Calculated properties

Compound  Symmetry  Theory  Unscreened plasma energy of free electrons [eV]  Least unscreened plasma energy over polarisations [eV]  Lowest plasmon [eV]  Plasmonic quality −ε1/ε2 at 633 nm  Sunlight absorbed by an opaque piece [%]  Daylight through a 10 nm film [%]
Cu₃NiZr₈  P4/mmm  r²SCAN  3.61  3.04  15.72  0.08  38  18
eta-Cu₂In  P6₃/mmc  r²SCAN  7.61  6.76  12.65  0.17  29  14